Computed values

Ga3InN4 in Cm, (010) surface, 8.3 Å film | DFT-r2SCAN | ionization energy 5.77 eV
zinc-blende SiGe in F-43m, (110) surface, 17.8 Å film, hydrogen-capped | DFT-PBE | ionization energy 4.46 eV
ordered GeSe0.75S0.25, nanosheet | DFT-PBE | ionization energy 4.58 eV
ordered In0.5Ga0.5P(100) surface in Pmn2_1, orthorhombic, 4.0 Å film | HSEsol | ionization energy 6.18 eV